Calculated properties

At the GGA-PBEsol level, an Co cluster (n = 2) deposited on α-cristobalite SiO2(101) with 4.9 Q³ (single) silanols per nm² (not reacted with the substrate) (remark: the same calculation in r2SCAN+rVV10 missed its lab check; may include a change of the surface itself) shows an energy of the heaped or upright form less the flat-lying form of -0.24 eV.
According to DD-PBE0 on HSE06 geometries, the Ti_{Hf}-O_{i} complex in monoclinic hafnium(IV) oxide in P21/c (charge +1, spin 1/2, about C1 symmetry, nucleus: Ti with 7 O at 1.88 to 2.28 Å, part of the defect, 2.96 Å from the atom with the most spin) (remark: transition-metal guests' couplings missed their lab check) has an isotropic ⁴⁷Ti hyperfine coupling a of 0.54 MHz and an axial ⁴⁷Ti hyperfine coupling b (A∥ = a + 2b) of 0.09 MHz.
At the RPBE//rev-vdW-DF2 level, adsorbed H2O2 on Rh(111) with preadsorbed CH2CHCH2 at 3.0 per nm² (simulation cell of 1.01 nm² in the surface plane) (remark: the same calculation in rev-vdW-DF2 missed its lab check on clean surfaces) shows an adsorption energy (negative if bound) of 0.22 eV.
According to r2SCAN meta-GGA, an O atom (bonded to 2 In and 2 Zn; 2.92 Å from the defect) at interstitial H (charge +1; as a hydroxyl; nearest metals Zn at 2.4 Å, Zn at 2.5 Å, Zn at 2.5 Å, In at 2.6 Å and In at 3.0 Å) in amorphous 2:1:2 indium-gallium-zinc oxide (remark: such values missed their lab check; a learned potential made the glass; includes a lasting rearrangement of the glass) has a quadrupole coupling C_Q of ¹⁷O of 1.97 MHz and a field-gradient asymmetry η of 0.86.
At the r²SCAN+rVV10 level, the reaction I* + H* → HI(g) (recombinative desorption) at the two atoms of one dimer (Ge-I and Ge-H) on otherwise chlorine-covered, 2×1-reconstructed (001) surface of silicon (periodic cell with a 2.36 nm² cross section) (remark: its k-points omit Γ, so the gap may be too wide) shows a lowest unoccupied level of the slab (after the step, with any gaseous product gone, relative to vacuum) of -4.97 eV.
At the PBEsol ΔSCF on r²SCAN+rVV10 geometries level, an F atom (bonded to Al of the surface) of intact adsorbed SF4 on clean α-Al2O3(0001) slab (adsorbed at a surface density of 0.73 × 10¹⁴ per cm²) (remark: its lab check passed, but had no case like this; partly dissociated, with a bond stretched by over 18%; at best metastable, as a reacted form is lower; less sure, as electrons probably drifted into a level that the hole pulls down) shows a core-level F 1s binding energy (from the vacuum level of the adsorbate-free surface, calibrated to one measured line) of 690.83 eV.
According to rev-vdW-DF2, the reaction Ru(EtCp)2* + O* → Ru(EtCp)* + cyclo[C(CH2CH3)(O)CHCHCHCH]* on Ru(10-15) precovered with 5.9 O per nm² (1.69 nm² cell) (remark: this method missed its lab check on clean surfaces' barriers; the layer rearranges into a higher form than its reference, and a lower one may exist; the search may have missed a lower arrangement of the layer; only an estimate, as no saddle converged; the clean surface's cell may differ in width; the clean surface's value is doubtful) has an energy of the transition state less that on the clean surface, both relative to the gas of 2.49 eV.
At the RPBE//rev-vdW-DF2 level, *(CH3)3CNH2 → *(CH3)3CNH + *H on Mo(110) predosed with bromine to 5.3 atoms nm⁻² (simulation cell of 1.12 nm² in the surface plane) (remark: the layer rearranges into a higher form than its reference, and a lower one may exist; any barrier to entering the layer is left out) shows an energy of the transition state relative to the gas-phase reactant of 1.58 eV.
According to PBEsol on HSE06 geometries, the Cr_{Al} defect in wurtzite aluminium nitride in P63mc (charge 0, spin 3/2, about Cs symmetry, nucleus: Al with 4 N at 1.88 to 1.90 Å, 3.13 Å from the atom with the most spin, mean of 2 alike) has a quadrupole coupling eQVzz/h of ²⁷Al of 1.33 MHz and a net spin on the atom (in its Voronoi cell) of 0.016 electrons.
According to PBE0-D3(BJ) on r²SCAN+rVV10 geometries, one CO2 molecule in borosilicate glass with a 4:15 molar ratio of boron to silicon (model composition Si30B8O72) (at one cell's bottleneck, in a ring of 6 Si, 2 B and 8 O atoms, centred 1.98 Å from the nearest atom of the undisturbed glass, closest contact C to O 2.32 Å) (remark: not checked against measurements; the glass is a bond-switching model) has a barrier to permeation (highest point of the easiest path through the glass, relative to the free gas) of 0.92 eV and a barrier to diffusion (highest point of the easiest path through the glass, relative to the lowest site) of 1.36 eV.
According to rev-vdW-DF2, the reaction HfH(cyclo[CCHCHCHCH])(NH)* → HfH(NH)* + cyclo[CCHCHCHCH]* on Hf/N-terminated HfN(100) (remark: this method missed its lab check; a much lower path may exist) has an activation barrier from the adsorbed reactant of 2.27 eV.
At the DD-r²SCAN level, the Zn_{Si}-Cr_{i} complex in c-elemental silicon (minimum-energy configuration at every charge state) shows a lowest principal value of the elastic dipole (positive if it expands the crystal) (charge -1, Fermi level at the valence band top) of 4.6 eV, a middle principal value of the elastic dipole (positive if it expands the crystal) (charge -1, Fermi level at the valence band top) of 4.6 eV and a highest principal value of the elastic dipole (positive if it expands the crystal) (charge -1, Fermi level at the valence band top) of 6.1 eV.
At the r²SCAN with semicore states level, a Zn atom (bonded to 4 O at 1.96 to 1.98 Å) in amorphous 3:1:1 indium-gallium-zinc oxide (melt-quench model no. 5, without defects) (remark: such values missed their lab check; a learned potential made the glass) shows a quadrupole coupling C_Q of ⁶⁷Zn of 17.8 MHz.
At the harmonic transition-state theory on optB88-vdW//rev-vdW-DF2 level, dissociation of adsorbed cyclo[CH(SiH3)CHCHCHCH] into adsorbed Cp and adsorbed SiH3 on Ni/Si-terminated NiSi(010), with axes b < a < c (remark: the same calculation in rev-vdW-DF2 missed its lab check on barriers; a pose with a barely broken bond is lower) shows a log10 of the backward rate constant in s⁻¹ (300 °C, per site at unit coverages) of 1.5.
According to HSE06 on r²SCAN geometries, a Zn atom (bonded to 3 O; to 4 O without the defect; 2.44 Å from the defect) at an O vacancy holding one H (charge +1; as H on metal; the missing O was bonded to 1 Ga and 2 Zn; nearest metals Ga at 1.8 Å, Zn at 1.9 Å, Zn at 2.4 Å, Zn at 3.3 Å and Zn at 3.4 Å) in amorphous GaZnO_x (Ga/Zn = 1/2) (remark: such values missed their lab check; a learned potential made the glass) has a quadrupole coupling C_Q of ⁶⁷Zn of 57.9 MHz.
At the HSE06-D3(BJ)//r²SCAN+rVV10 level, the reaction Zr(OCH3)3* + CH3OH(g) → Zr(OCH3)4* + H* (on O) at a top Zr atom (originally bonded to 6 O) on bare m-ZrO2(-111) surface (lateral cell area of 1.33 nm²) (remark: not checked against measurements; a state may be metastable) shows a reaction energy of the ligand's uptake of -0.85 eV.
At the optB88-vdW//rev-vdW-DF2 level, the reaction SiH4* → SiH3* + H* on Si-terminated NbSi2(10-12) precovered with 7.8 CH3O per nm² (simulation cell of 1.53 nm² in the surface plane) (remark: the same calculation in rev-vdW-DF2 missed its lab check on clean surfaces' barriers; the surface itself rearranges; an adsorbed state may be short-lived; it may split as it lands; the layer rearranges into a higher form than its reference, and a lower one may exist; no saddle was found on the path) shows an energy of the proposed path's top above the adsorbed reactant of 0.74 eV.
At the r2SCAN meta-GGA level, an O atom (bonded to 2 Ga and 2 Zn; to 2 Ga and 1 Zn without the defect; 3.79 Å from the defect) at an O vacancy (charge +2; the missing O was bonded to 2 Ga; nearest metals Ga at 1.6 Å, Ga at 2.7 Å, Zn at 2.8 Å, Ga at 3.1 Å and In at 3.5 Å) in amorphous 1:3:2 indium-gallium-zinc oxide (remark: not checked against measurements; a learned potential made the glass; includes a lasting rearrangement of the glass; without the cell's charged background, about 0.2 eV higher per unit of positive charge; with the core hole its sign may differ) shows an initial-state O 1s binding-energy shift (relative to its element's mean in the defect-free film) of 0.03 eV and an initial-state O 1s binding-energy shift (relative to the same atom without the defect) of 0.26 eV.
According to DD-PBE0 on HSE06 geometries, the B_{C}-Si_{C} complex in 4H-carborundum (4H polytype, charge 0, spin 1/2, on the quasi-cubic site of C and the quasi-cubic site of C, about C1 symmetry, nucleus: C with 4 Si at 1.88 to 1.89 Å, 3.11 Å from the atom with the most spin) has an isotropic ¹³C hyperfine coupling a of 19.8 MHz, an axial ¹³C hyperfine coupling b (A∥ = a + 2b) of 5.34 MHz and a net spin on the atom (in its Voronoi cell) of 0.051 electrons.
At the rev-vdW-DF2 level, an ordered monolayer of the phosphonic acid C11H25O4P (R-PO(OH)2 → RPO3H* + ½ H2, R = 11-hydroxyundecyl) on bare Pt(111) (remark: not checked against measurements; a small difference, which magnifies errors) shows a reaction energy per added molecule (on going from 3.75 to 4.28 per nm², negative if favourable) of -1.7 eV.
According to r²SCAN on r²SCAN+rVV10 geometries, hexagonal 2H-WSe2 (P63/mmc) with W sites 4.17% occupied by Zr (6.7×10²⁰ dopants/cm³) (bulk layered compound, periodic impurities in the neutral charge state, lattice vectors from r2SCAN+rVV10 before doping, SOC off) (remark: not checked against measurements) has a shift on doping of the lowest level into which the conduction band edge splits of -0.016 eV, a spectral weight of the lowest level into which the conduction band edge splits of 36 %, a shift on doping of the second-lowest level into which the conduction band edge splits of 0.048 eV, a spectral weight of the second-lowest level into which the conduction band edge splits of 31 %, a shift on doping of the third-lowest level into which the conduction band edge splits of 0.116 eV and a spectral weight of the third-lowest level into which the conduction band edge splits of 28 %.
According to HSE06 ΔSCF on r²SCAN geometries, Si on Hf's site next to Y on Hf's site in HfSiO4 in I41/amd (charge -1, atom: O with 2 Si at 1.63 to 1.72 Å and 1 Y at 2.25 Å, 1.7 Å from the defect) (remark: such values missed their lab check) has a core-level O 1s binding-energy shift (relative to the perfect crystal) of 0.70 eV.
According to ωB97X-D3(BJ), the product complex of the gas-phase ligand exchange WO2Cl2 + SiH(CH3)3 → WH(O)2Cl + SiCl(CH3)3 (singlet) has a Si-Cl distance (bond that the reaction forms) of 2.13 Å and a Si-Cl Mayer bond order (bond that the reaction forms) of 0.88.
At the r2SCAN meta-GGA level, B on Ga's site next to interstitial Be in wurtzite GaN in P63mc (charge +2, Cs symmetry, local vibrational mode: the 10th highest of 13, in a phonon gap) shows a share of the mode's kinetic energy (on an N 1.56 Å from the defect's B) of 0.26, a share of the mode's kinetic energy (on the defect's Be) of 0.25, a share of the mode's kinetic energy (on an N 1.55 Å from the defect's B) of 0.22, a share of the mode's kinetic energy (on the defect's B) of 0.06, a share of the mode's kinetic energy (on a Ga 2.46 Å from the defect's Be) of 0.03 and a share of the mode's kinetic energy (on an N 1.46 Å from the defect's B) of 0.02.
At the r2SCAN meta-GGA level, a Zn atom (bonded to 4 O and 1 H; to 4 O without the defect; 2.12 Å from the defect) at an O vacancy with one H 2.7 Å away (charge -1; as H on metal; the missing O was bonded to 4 Zn; the metals nearest to the vacant site are Zn at 1.6 Å, Zn at 1.7 Å, Zn at 1.7 Å, Zn at 2.8 Å and Zn at 3.1 Å) in amorphous InZnO_x (In/Zn = 1/5) (remark: such values missed their lab check; a learned potential made the glass; metals trap two of the electrons, and in HSE06 such forms are almost never as stable as charge +1) shows a quadrupole coupling C_Q of ⁶⁷Zn of 28.9 MHz and a field-gradient asymmetry η of 0.65.
According to r2SCAN meta-GGA, an O atom (bonded to 3 Ga; 3.21 Å from the defect) at an O vacancy (charge +2; the missing O was bonded to 3 Ga; nearest metals Ga at 1.6 Å, Ga at 2.1 Å, Ga at 2.2 Å, Ga at 3.1 Å and Ga at 3.3 Å) in Ga2O3 with an amorphous structure (remark: such values missed their lab check; a learned potential made the glass; includes a lasting rearrangement of the glass) has a quadrupole coupling C_Q of ¹⁷O of 5.61 MHz and a field-gradient asymmetry η of 0.39.
At the r²SCAN+rVV10 level, a shorted metal-ferroelectric-metal structure of Pca2_1 Hf0.5Zr0.5O2(001) with O-terminated RuO2(100) as top and bottom electrodes (8 cation planes thick, ordered alloy, rutile RuO2 strained to fit the film, abrupt single-domain model, polarization counted from cubic fluorite, with 1/2 O added for each outermost cation at its top interface, polarized away from the top interface) (remark: not checked against measurements; the film became distorted at an interface) shows an out-of-plane zero-field polarization of the structure in the film's middle (counted from cubic fluorite) of 30.4 μC/cm², an out-of-plane strain in the film's middle (relative to the bulk at the same in-plane lattice) of 0.6 % and a mean out-of-plane polar cation-anion offset in the bulk of 0.29 Å.
At the DD-r²SCAN + one-dimensional multiphonon theory with HSE06 coupling level, the Pd_{Zr} defect in baddeleyite (zirconium(IV) oxide) (total spin moment of 1 μB in the +1 charge state and 0 μB in the 0 charge state) (remark: the same atoms are lower as another defect; the host also self-traps holes; such values missed their lab check badly, and real capture can be far faster) shows a direct multiphonon capture cross-section at 300 K (hole capture at charge 0) of 8.5e-15 cm².
At the r²SCAN-D4/SMD//B3LYP-D4 with no outer waters level, the aqueous conversion of [CeF3(OH)(H2O)3] (pentagonal bipyramidal, singlet) to [CeF3(OH)(H2O)2] (octahedral, singlet) (liquid water as the balancing species) (remark: not checked against measurements) shows a standard Gibbs energy change at 25 °C of -1.3 kJ/mol.
According to optB86b-vdW on r²SCAN geometries, vacancy-assisted silicon migration in rhodium aluminide in Pm-3m (from substitutional Si on the Rh sublattice plus an Rh vacancy, the most stable pair having Si on an Al site) (remark: not checked against measurements; a lower resting form in this method isn't counted; an upper bound; activation energies built on it missed their lab check) has a migration barrier (in all three dimensions) of 2.74 eV and a top of the highest hop in which the guest moves (above the lowest guest-vacancy pair) of 0.72 eV.
At the r²SCAN+rVV10 level, the reaction O-H* + WF6 → O-WF5* + HF (first ligand exchange) on β-Si3N4(0001) with 6.0 OH and 6.0 NH per nm² (1.50 nm² cell) (remark: this method missed its lab check on barriers; a lower path may exist) shows a transition-state energy (relative to the separated reactants) of 0.45 eV and a reverse barrier (from the adsorbed products) of 0.82 eV.
At the r2SCAN meta-GGA level, Sn impurity at the Σ9 (114)[1-10] symmetric tilt grain boundary in face-centered cubic Ir (solute coverage of one atom per 1.25 nm²) (remark: not checked against measurements; the parted cell's thin grains changed as it relaxed) shows a free-surface segregation energy from a substitutional site in bulk Ir (negative if bound) (solute left where the cleavage finds it) of -2.55 eV.